First-principles data

Formula	Case	Theory	Remark	Sliding barrier [meV per unit cell]	Sliding barrier per area [meV/Å²]
2L α-In2Se3 (tetrahedral sides inward, AcBbA/BcCaB → AcBbA/CaAbC sliding)	+1% in-plane biaxial strain, sites labeled bottom to top, uppercase for anions and lowercase for cations	optB86b-vdW	not checked against measurements; a layer's own planes slip at some shifts, so it may keep its form only by symmetry; sensitive to the choice of valence shells; a change to the β form may be easier than sliding	22.41	1.549